With HSE06, we obtain for the B<sub>S</sub> defect in cubic Zn<sub>4</sub>SeS<sub>3</sub> (P-43m) (ordered phase of the alloy) an emission bandwidth at room temperature for electron capture by a center of charge 0 of 0.38 eV.